Computed values

Within HSE06+D3(BJ)//r²SCAN+rVV10, a 6-atom Ni cluster adsorbed on Si(111) whose top Si atoms each carry one CH₃ (lowest-energy isomer identified, without surface reaction) (remark: the same calculation in r2SCAN+rVV10 missed its lab check; may include a change of the surface itself; an atom lies within the surface; the lowest form lies wholly beneath the top layer; a much lower form may have been missed; a larger cell may hold a lower, longer shape; the flat form isn't level) is found to have an Eb = (E_slab + n E_atom − E_cluster/slab)/n of 3.50 eV.